[GGA-PBEsol] Mg₂SiGeO₆ [C2/m, No. 12]: formation energy = -2.44 eV per atom
[GGA-PBEsol] Ga₄AlP₃As₂ [R3m, No. 160]: calculated smallest direct gap = 1.214 eV
[HSEsol] Rb₂ReCl₆ [Fm3̄m, No. 225], (111) surface, t_film = 17.2 Å (remark: not the ground state): electron affinity = 3.66 eV
[HSE06] WMn₂Ga [Fm3̄m, No. 225], (110) surface, t_film = 4.1 Å (remark: doubtful: the cells may be in different spin or electronic states, so their differences needn't come from the stated change): net magnetic moment = 1.27 μB per atom
[HSE06] Ni3B [I-4], (110) surface, 11.8 Å film: work function = 4.99 eV
[vdW-DF-cx] CsSnSbBr₆ [P312, No. 149], (112̄0) surface, t_film = 3.7 Å: electron affinity = 3.76 eV
[r²SCAN] ScNbRuRh [F-43m], neutral Sc-on-Ru antisite, 32-atom cell, from the pure elements: formation energy = 1.87 eV
[r²SCAN] CoPt₂Ni₂ [R3m, No. 160], (112̄0) surface, t_film = 6.6 Å: density of states within about 0.2 eV of the Fermi level = 0.718 states/eV per atom, spin polarisation near the Fermi level = -53.97 %, largest spin moment on one atom = 2.202 μB
[r2SCAN+rVV10] In₃AlO₆ [P6̄m2, No. 187], (112̄0) surface, t_film = 5.1 Å: ionization potential = 6.08 eV
[GGA-PBEsol] Tb2Mo3Si4 [P21/c]: density of states within about 0.4 eV of the Fermi level = 1.679 states/eV per atom, spin polarisation near the Fermi level = -72.55 %, largest spin moment on one atom = 5.950 μB
[GGA-PBEsol] Rb₂PdCl₃I [Amm2, No. 38], (110) surface, t_film = 8.2 Å: calculated band gap = 1.31 eV
[GGA-PBEsol] Sc₄AsSbBi₂ [P2/m, No. 10], Sn(Bi) (site 1 of 2), substituted fraction x = 1/8: density of states within about 0.4 eV of the Fermi level = 0.309 states/eV per atom